Compound	Symmetry	System	Theory	Remark	E<sub>bind</sub> (> 0 attractive, < 0 repulsive) [eV]
Mo (molybdenum)	Im-3m, no. 229	Ru_Mo-N_i pair, supercell of 108 sites, pair distance 2.17 Å, 4 shared host neighbours, N with 5 neighbouring Mo	RPBE on rescaled r2SCAN geometries	not checked against measurements; the interaction reaches far, so further shells and periodic images may matter	-0.104